DFT results

r²SCAN+SOC run on Mo4GaGeC2 (P-6m2), (11-20) surface, 7.7 Å film (remark: doubtful: it includes the strain energy of another functional's geometry) finished: surface energy = 2.16 J/m2
r²SCAN+D3(BJ) run on monoclinic Zr3TaSe8 (zirconium tantalum selenide) (C2/m), ultrathin sheet, thickness 1 layer finished: energy of formation = -1.29 eV/atom
HSE06 run on tetragonal K3SeO4F (I4/mcm), hydrogen on the fluorine site (HF), substitution level 1/4 finished: calculated widest gap near the Fermi level = 4.111 eV, calculated gap between filled and empty levels = 4.111 eV
SOGGA run on monoclinic Sc6Sb5Se (C2/m), (010) facet, film 12.2 angstroms in thickness (remark: doubtful: it includes the strain energy of another functional's geometry) finished: surface energy = 1.22 J/m2
HSE06 run on tetragonal ZrTa3C4 (zirconium tantalum carbide) (I4/mmm), neutral carbon vacancy (VC) (next to 4 Ta and 2 Zr), supercell size: 32 atoms finished: density of states within about 0.4 eV of the Fermi level = 0.257 states/eV per atom
r²SCAN+SOC run on orthorhombic CsCuZrSe3 (cesium copper zirconium selenide) (Cmcm), neutral cesium vacancy (VCs), relative to the pure elements, supercell of 36 atoms (remark: doubtful: it includes the strain energy of another functional's geometry) finished: defect formation energy = 2.79 eV
BEEF-vdW run on tetragonal CsRbAg2Br6 (cesium rubidium silver bromide) (I-4m2) finished: calculated band gap = 0.00 eV
HSE06 run on InAl5PAs5 (P3m1), neutral As interstitial, 48-atom cell finished: calculated widest gap near the Fermi level = 0.264 eV, calculated gap between filled and empty levels = 0.000 eV
r2SCAN run on hexagonal ordered Al0.125Ga0.875B2 (P6/mmm) finished: calculated band gap = 0.00 eV
BLYP run on tetragonal Rh2WO6 (rhodium tungsten oxide) (P42/mnm), (001) facet, film 18.0 angstroms in thickness finished: density of states within about 0.2 eV of the Fermi level = 0.395 states/eV per atom
HSE06 run on monoclinic K2Li2HfSe4 (potassium lithium hafnium selenide) (C2/m), neutral potassium vacancy (VK), supercell size: 27 atoms finished: calculated widest gap near the Fermi level = 1.906 eV, calculated gap between filled and empty levels = 0.000 eV
PBEsol run on tetragonal MoNi9Ga2 intermetallic (P4/mmm), neutral molybdenum on the gallium site (MoGa), supercell size: 48 atoms finished: density of states within about 0.4 eV of the Fermi level = 0.736 states/eV per atom
PBEsol run on tetragonal ordered AlP0.4Sb0.6 (I-4m2), (100) facet, film 4.2 angstroms in thickness finished: surface energy = 0.59 J/m2
r²SCAN+D3(BJ) run on monoclinic CuB2C8N8 (copper(II) tetracyanoborate) (C2/m) finished: volume = 14.8 Å³/atom
HSE06 run on PdAuBi6 (R-3) finished: density of states within about 0.2 eV of the Fermi level = 0.463 states/eV per atom
HSEsol run on monoclinic Al4PAsSb2 (Cm), (010) facet, film 10.4 angstroms in thickness finished: calculated band gap = 1.22 eV
HSE06 run on orthorhombic Hg2Cd5S6Se (Imm2), neutral sulfur on the mercury site (SHg) (next to 4 S), supercell size: 28 atoms (remark: doubtful: the cell, or its vacuum, may be too small for this result) finished: calculated widest gap near the Fermi level = 1.787 eV, calculated gap between filled and empty levels = 1.787 eV
PET-OMat-S (machine-learned potential) run on orthorhombic Sc3AsS2 (Immm), neutral native sulfur interstitial (S_i), relative to the pure elements, supercell of 30 atoms finished: defect formation energy = 2.49 eV
r²SCAN+rVV10 run on hexagonal Sc3Hf3MnSe2 (scandium hafnium manganese selenide) (P-62m) finished: volume = 19.1 Å³/atom
PBEsol run on orthorhombic CuAg3V4O12 (copper silver vanadium oxide) (Immm) finished: energy of formation = -1.62 eV/atom
r²SCAN+D4 run on Al3BNP3 (Cm), (010) surface, 7.0 Å film finished: ionization energy = 5.57 eV
PBEsol run on Y2Sn3Si (C2221) (remark: doubtful: the cell and its end members may not have kept one structure) finished: energy of mixing from YSi2 and YSn2 in the I41/amd structure = 61.00 meV/atom
r2SCAN run on tetragonal BaIn2Te4 (barium indium telluride) (I422), (100) facet, film 4.2 angstroms in thickness finished: ionization energy = 5.62 eV
HSE12s run on hexagonal Ru7B3 (ruthenium boride) (P63mc) finished: density of states within about 0.4 eV of the Fermi level = 0.627 states/eV per atom
r2SCAN run on tetragonal Y3PdAg2 intermetallic (P4/mmm), (110) facet, film 7.5 angstroms in thickness finished: surface energy = 1.09 J/m2
r²SCAN+D3(BJ) run on cubic SrSnF6 (strontium tin fluoride) (Fm-3m), (001) facet, film 17.5 angstroms in thickness finished: surface energy = 0.34 J/m2
r²SCAN+SOC run on hexagonal Ti3Zr3Ge2Si (P-62m), (10-10) facet, film 12.1 angstroms in thickness (remark: doubtful: it includes the strain energy of another functional's geometry) finished: surface energy = 2.25 J/m2
HISS run on rhombohedral Co3Ga2Al2 intermetallic (R-3m), (0001) facet, film 19.2 angstroms in thickness finished: calculated band gap = 0.00 eV
LDA run on monoclinic VTi5C3N3 (Pm), chlorine on the nitrogen site (Cl_N) (next to 5 Ti and 1 V), substitution level 1/6 (remark: doubtful: it includes the strain energy of another functional's geometry) finished: substitution energy = 3.47 eV
PBEsol run on Co3Ni2Al5, (101) film, about 11 Å thick ({510} on the underlying cubic axes), with In for the outermost Al finished: mean distance to the nearest neighbour = 2.427 Å, height between the outermost atoms = 11.23 Å, distance from a replaced site to the nearest atom of the rest of the film = 2.602 Å
r²SCAN+D3(BJ) run on trigonal SnHfSe2Te2 (P-3m1), vanadium on the hafnium site, substitution level 1/4 finished: lattice constant a = 3.852 Å, lattice constant c = 13.02 Å, mean distance from the doped site to its 6 nearest neighbours = 2.785 Å, change in volume per atom = -1.766 %
r2SCAN run on tetragonal EuZn11 intermetallic (I41/amd) finished: energy of formation = -0.23 eV/atom